Simulation summary

DFT-LDA gives trigonal ordered InTe₀.₂₅Se₀.₂₅S₀.₅ (space group #156) (remark: doubtful: the gap is so narrow that the bands may be crossed or inverted) a theoretical VBM–CBM gap of 0.10 eV.
PBE+U predicts that Hg2V2OF6 (space group I41/amd) has a net magnetization of 0.00 Bohr magnetons per atom.
rev-vdW-DF2 gives tetragonal HgF (space group #139) a theoretical VBM–CBM gap of 1.37 eV.
DFT (PBE) predicts that HfWN (space group Cm) (+2.25% shear strain between [100] and [001]) has an electronic density of states near the Fermi level (within about 0.2 eV) of 0.335 states/eV per atom, an E_strained − E_unstrained of 3.374 meV per atom and a shear stress σs of 3.508 GPa.